r²SCAN run on tetragonal zirconium(IV) oxide (ZrO2) (#137), Co_Zr (remark: this charge state isn't settled) finished: cobalt Bader net charge at a total defect charge of +7 = 1.74 e, cobalt Bader net charge at a total defect charge of +6 = 1.82 e, cobalt Bader net charge at a total defect charge of +4 = 1.77 e, cobalt Bader net charge at a total defect charge of +3 = 1.71 e, cobalt Bader net charge at a total defect charge of 0 = 1.83 e, cobalt Bader net charge at a total defect charge of -1 = 1.69 e
r2SCAN+rVV10 run on stibnite Sb2S3 (Pnma), interstitial Co finished: cobalt Bader net charge at a total defect charge of +2 = 0.92 e, cobalt Bader net charge at a total defect charge of +1 = 0.59 e, cobalt Bader net charge at a total defect charge of -3 = 0.02 e, cobalt Bader net charge at a total defect charge of -5 = 0.03 e